Calculated properties

At the r2SCAN+rVV10 level, Cs₂FeMoS₄ (Fddd) shows an effective mass of holes in the a direction of 0.61 mₑ, an effective hole mass along the crystallographic c axis of 5.0 mₑ and a hole effective mass along the b axis of 7.4 mₑ.
According to r²SCAN, Pd₁₂Au₃Sn (P4/mmm) has a number of electrons in occupied 4d states per Pd atom of 9.3, an occupied Pd 4d band centre relative to EF of -2.36 eV, a number of electrons in occupied 5d states per Au atom of 9.7, an occupied Au 5d band centre relative to EF of -3.99 eV, a number of electrons in occupied 5s states per Sn atom of 1.3 and an occupied Sn 5s band centre relative to EF of -8.17 eV.
At the HSE level, Li₂MnNpCl₈ (P2/m) shows a maximum absolute site-projected moment within Mn spheres of 4.45 μ_B and a maximum absolute site-projected moment within Np spheres of 2.85 μ_B.
At the r²SCAN level, LaIrIn (C2/m) shows a magnitude of e²qQ/h at the In site of 230 MHz and a highest In NQR frequency of 35.8 MHz.
According to r²SCAN, Pd₄Te (Fdd2) has a bulk modulus K of 136 GPa.
According to r²SCAN, PdPt3In4 (R3) has a number of electrons in occupied 5p states per In atom of 2.1 and an occupied In 5p band centre relative to EF of -4.04 eV.
According to r²SCAN, Ti₂Mn₂Rh₂GaAl (P4̄m2) has a number of electrons in occupied 4s states per Ga atom of 1.2, a band center ε_4s − E_VBM of occupied Ga states of -7.59 eV, a number of electrons in occupied 4p states per Ga atom of 2.8, a band center ε_4p − E_VBM of occupied Ga states of -3.43 eV, a number of electrons in occupied 3p states per Al atom of 2.7 and a band center ε_3p − E_VBM of occupied Al states of -3.33 eV.
According to r²SCAN, the 151Eu nuclear gamma resonance (NGR) spectrum of Eu₂(C₂O₄)(HPO₃)₂·4H₂O (P1̄) has a Eu isomer shift relative to EuF₃ of 1.4 mm/s.